According to DFT-PBE, AuAg9In2 (space group Cmmm) (at 6 GPa) has an electronic density of states near the Fermi level (within about 0.4 eV) of 0.288 states/eV per atom.
According to DFT-PBE, orthorhombic PdS2 (space group Pbca) has an electronic density of states near the Fermi level (within about 0.4 eV) of 0.221 states/eV per atom.
At the DFT-PBE level, tetragonal Ga2FeSe4 (space group I-42m) shows an electronic density of states near the Fermi level (within about 0.4 eV) of 0.316 states/eV per atom and a maximum site-projected spin moment of 3.169 μ_B.
According to LAK, Cr5Te8 (space group P-3m1) has an electronic density of states near the Fermi level (within about 0.4 eV) of 0.311 states/eV per atom, an electron spin polarization in an energy window around EF of 59.28 % and a maximum site-projected spin moment of 3.365 μ_B.
According to AM05, monoclinic Ti5HfN6 (space group C2/m) (+1.6% [100] uniaxial strain, lateral dimensions fixed) has an electronic density of states near the Fermi level (within about 0.4 eV) of 0.400 states/eV per atom.
At the rev-vdW-DF2 level, trigonal ReTi2WS8 (space group P3m1) (remark: doubtful) shows an electronic density of states near the Fermi level (within about 0.4 eV) of 0.343 states/eV per atom and an electron spin polarization in an energy window around EF of 11.26 %.
At the DFT-PBE level, Ta2Mo2S5Se3 (space group Pm) (remark: doubtful) shows an electronic density of states near the Fermi level (within about 0.4 eV) of 0.455 states/eV per atom.
According to DFT-PBEsol, monoclinic ReMoTa2S8 (space group Cm) ((100)-plane biaxial strain: +2.4%) (remark: doubtful) has an electronic density of states near the Fermi level (within about 0.4 eV) of 0.233 states/eV per atom.
According to DFT-r2SCAN, monoclinic W3TaTi4C4 (space group Cm) ((001)-plane biaxial strain: +2%) has an electronic density of states near the Fermi level (within about 0.4 eV) of 0.611 states/eV per atom, an E_strained − E_unstrained of 9.925 meV/atom and a mean in-plane stress (negative in compression) of 6.324 GPa.
According to DFT (LDA), orthorhombic CuMg2 (space group Fddd) (+2% strain applied along the [010] axis) has an electronic density of states near the Fermi level (within about 0.4 eV) of 0.318 states/eV per atom.
According to DFT-PBE, trigonal MoW3B8 (space group P3m1) (+0.8% strain applied along the [0001] axis) has an electronic density of states near the Fermi level (within about 0.4 eV) of 0.292 states/eV per atom, an E_strained − E_unstrained of 1.086 meV/atom and a uniaxial stress σ (positive in tension) of 4.722 GPa.
According to DFT-PBEsol, trigonal V5PbGe6 (space group P3m1) (remark: doubtful: the cell's symmetry or starting geometry may have kept it from a lower structure) has an electronic density of states near the Fermi level (within about 0.4 eV) of 0.982 states/eV per atom, an electron spin polarization in an energy window around EF of 28.16 % and a maximum site-projected spin moment of 1.417 μ_B.
According to DFT-PBE, hexagonal V2Ti3Si3 (space group P63/mcm) ((10-10)-plane biaxial strain: -3%) has an electronic density of states near the Fermi level (within about 0.4 eV) of 0.631 states/eV per atom.
At the DFT (LDA) level, trigonal Mo2Nb2S5Se3 (space group P3m1) (remark: doubtful) shows an electronic density of states near the Fermi level (within about 0.4 eV) of 0.378 states/eV per atom.
At the DFT-PBE level, orthorhombic RuSr2O4 (space group Fmmm) (at the lattice parameters of Ca2RuO4) (remark: doubtful: the cell's symmetry or starting geometry may have kept it from a lower structure) shows an electronic density of states near the Fermi level (within about 0.4 eV) of 0.375 states/eV per atom.
At the PBEsol+D3(BJ) level, AlBP2 (space group P-6m2) (at 3 GPa) shows an electronic density of states near the Fermi level (within about 0.4 eV) of 0.286 states/eV per atom.
At the PW91 level, TaWMo2Se8 (space group Pmm2) (+1.12% shear strain between [100] and [001]) (remark: doubtful) shows an electronic density of states near the Fermi level (within about 0.4 eV) of 0.274 states/eV per atom.
At the DFT (LDA) level, Zn6B2C3O3 (space group Pmm2) (at 12 GPa) shows an electronic density of states near the Fermi level (within about 0.4 eV) of 0.197 states/eV per atom.
At the DFT (LDA) level, orthorhombic NiIrTi2Si2 (space group Pmn21) ((100)-plane biaxial strain: -3%) shows an electronic density of states near the Fermi level (within about 0.4 eV) of 0.660 states/eV per atom.
At the DFT-PBE level, antiperovskite GaMn3C (spin-paired calculation) shows an electronic density of states near the Fermi level (within about 0.4 eV) of 1.593 states/eV per atom and a ΔE vs. FM start of 171.8 meV per Mn atom.
At the DFT-PBEsol level, orthorhombic WCoP (space group Pnma) ((001)-plane biaxial strain: +2.4%) shows an electronic density of states near the Fermi level (within about 0.4 eV) of 0.625 states/eV per atom.
At the rSCAN level, tetragonal Nb2BiK3O9 (space group P4mm) (+3.6% biaxial strain in (001), no Poisson relaxation) shows an electronic density of states near the Fermi level (within about 0.4 eV) of 0.196 states/eV per atom.
According to r2SCAN+D3(BJ)+SOC, orthorhombic ScB5P6 (space group Amm2) has an electronic density of states near the Fermi level (within about 0.4 eV) of 0.189 states/eV per atom.
According to RPBE, trigonal TiTa2Zr2Se10 (space group P3m1) has an electronic density of states near the Fermi level (within about 0.4 eV) of 0.366 states/eV per atom.